Calculated properties

* Al8CaMg3 (P3m1), V_Al^{×} (site 4 of 4), 36-atom simulation cell, with respect to the elemental phases: r²SCAN ΔEf 0.62 eV
* ordered BaRuAs0.5P0.5 (Imma): GGA-PBEsol bulk elastic modulus 34 GPa
* Hf3Ir12Sc (P4/mmm): vdW-DF2 DOS within ~0.4 eV of EF 0.826 states/eV per atom
* Al4Cr3 (I4/mmm): optB86b-vdW net spin moment 0.27 Bohr magnetons per atom
* Pt5Ag6 (C2/m), (100) surface, 9.1 Å film: PET-OMAD-S (machine-learned potential) surface energy γ 1.67 J m⁻²
* BeCd4Te5 (Imm2), (100) facet, 6.7 Å thick film: HSE06 electron affinity 3.37 eV
* SrTiF6 (R-3m), (11-20) surface, 10.7 Å film: PET-MAD-S 1.6+D3(BJ) (machine-learned potential) surface energy γ 0.34 J m⁻²
* ordered W0.5Mo0.5 (P4/nmm), (100) facet, 4.4 Å thick film: GGA-PBEsol surface energy γ 3.20 J m⁻²
* C15 Co2Nb (Fd-3m), Be_Co, site fraction 1/16: GGA-PBEsol substitution energy -0.48 eV
* Fr2PdH6 (Fm-3m): GGA-PBEsol lowest Γ-point phonon frequency excluding acoustic modes (imaginary reported as negative) 43.62 cm^-1
* Au12CuIn3 (P4/mmm), Sn_In (site 1 of 2), site fraction 1/6: PET-OMAD-S (machine-learned potential) substitution energy 0.28 eV
* Ag3Al3Co2 (Cm), (010) facet, 7.2 Å thick film: HSE06 DOS within ~0.2 eV of EF 0.266 states/eV per atom, spin polarization P close to the Fermi level -2.56 %, highest spin magnetic moment among all atomic sites 1.990 μB
* Se2TeZn3 (Cc): GGA-PBEsol average electron effective mass 0.09 m₀
* CoPdTiZr, (110) thin film, thickness: approx. 8 Å, indexing: ordered cell: HSE06 calculated bandgap 0.00 eV
* BiGaSnTe (R3m): HSE06+D3(BJ) DOS within ~0.4 eV of EF 0.048 states/eV per atom
* rhombohedral barium bismuthate, Zr_Ba, site fraction 1/8: HSE06 calculated largest Eg near the Fermi energy 0.675 eV, calculated energy gap between occupied and unoccupied states 0.000 eV
* ordered PbS0.25Se0.75 (Pmm2): LDA (remark: doubtful: it includes the strain energy of another functional's geometry) formation energy per atom -0.53 eV per atom
* O6Pb2SbY (C2/m): HSE06 calculated largest Eg near the Fermi energy 3.377 eV, calculated energy gap between occupied and unoccupied states 3.377 eV
* YZn4Ga2 (Cmmm), (110) surface, 11.6 Å film: r²SCAN-L (remark: doubtful: it includes the strain energy of another functional's geometry) surface energy γ 1.08 J m⁻²
* Ge4Ir (P3121), Y_Ir, site fraction 1/6: r²SCAN DOS within ~0.4 eV of EF 0.281 states/eV per atom
* strontium stannate (Imma), Ba_Sr, doped with 12.5% barium: r²SCAN unit-cell parameter a 5.743 Å, cell length b 8.090 Å, cell length c 5.787 Å, mean distance between the dopant and its 5 nearest neighbours 2.708 Å, relative change in volume per atom 0.823 %
* Zr6PdTe2 (P31m): PBEsol+DMFT largest long-lived d-shell local moment in the paramagnetic state 0.000 μB, max. d-shell μ_inst 0.889 μB
* NbRu2Fe (P4/mmm): HSE06 calculated bandgap 0.00 eV
* CsFO7P2Si (P21): PBEsol+D3(BJ) calculated largest Eg near the Fermi energy 5.470 eV, calculated energy gap between occupied and unoccupied states 5.470 eV
* Li3ClI2 (Imm2): BEEF-vdW (remark: doubtful: it includes the strain energy of another functional's geometry) formation energy per atom -1.60 eV per atom
* Ir2LaTi2 (I4/mmm), Ir_Ti^{×}, 25-atom host supercell: BEEF-vdW DOS within ~0.4 eV of EF 0.860 states/eV per atom
* Sn2Mo2S5Se3 (Cm), P substituting for S (next to 3 Sn), 1 in 15: rVV10 (remark: doubtful) M_tot per cell 0.160 μB, highest spin magnetic moment among all atomic sites 0.038 μB
* PtAgHg3Cu3 (Pmmm): r²SCAN mass density 13.98 g/cc, average nearest-neighbor distance 2.774 Å, unit-cell parameter a 3.765 Å, cell length b 4.170 Å, cell length c 8.286 Å, average distance d_avg from Hg to the 12 nearest atoms 2.857 Å
* AlIn2Sb3 (P1), Si_Sb (next to 3 Al, 1 In and 2 Sb), site fraction 1/18: WC (remark: doubtful: it includes the strain energy of another functional's geometry) substitution energy 0.63 eV
* fluorite cerium dioxide, (111) facet, 9.3 Å thick film: HSE06 electron affinity 3.64 eV; vs observed: CeO2 (Fm-3m): electron affinity 4 eV (from conduction band minimum versus vacuum)
* ordered In0.6Ga0.4P0.2As0.8 (Cm), (010) facet, 8.3 Å thick film: optPBE-vdW (remark: doubtful: it includes the strain energy of another functional's geometry) surface energy γ 0.60 J m⁻²
* Cd2PbSeTe2 (Cm), (010) facet, 4.5 Å thick film: HSE06 E_vac − E_VBM 5.73 eV